Computed values

Compound; Case; Functional; d_Ag–As (4 nearest As) [Å]; Longitudinal force constant ΦL(Ag–As) for the 4 As atoms nearest to Ag [eV/Å²]
zinc-blende gallium monoarsenide; Ag atom occupying a Ga lattice site (Ag_Ga), charge state -2; r²SCAN; 2.51; 4.9